Simulation summary

[HSE12] hexagonal VRh3(0001) slab (P6_3/mmc), d_slab = 8.5 Å (remark: doubtful: it includes the strain energy of another functional's geometry): specific surface energy = 2.64 J/m²
[HISS] EuHg (Pm-3m), (110) surface, 8.1 Å film (remark: doubtful: it includes the strain energy of another functional's geometry): specific surface energy = 0.58 J/m²
[PBEsol] CoPt4 (I4/m), (110) surface, 8.6 Å film: specific surface energy = 2.54 J/m²
[LDA] hexagonal Y3PtAu2In3(10-10) slab (P-62m), d_slab = 19.9 Å (remark: doubtful: it includes the strain energy of another functional's geometry): specific surface energy = 1.61 J/m²
[LDA] cubic MgIrRhAl(110) slab (F-43m), d_slab = 6.4 Å (remark: doubtful: it includes the strain energy of another functional's geometry): specific surface energy = 2.31 J/m²
[PBEsol] rhombohedral AgAl7(11-20) slab (R-3m), d_slab = 4.3 Å: specific surface energy = 1.12 J/m²
[SOGGA] monoclinic Ba3Ga2Si4(001) slab (C2/m), d_slab = 8.8 Å (remark: doubtful: it includes the strain energy of another functional's geometry): specific surface energy = 0.70 J/m²
[EAM (force field)] tetragonal Zr4CoPt(110) slab (P4/mcc), d_slab = 9.1 Å: specific surface energy = 1.56 J/m²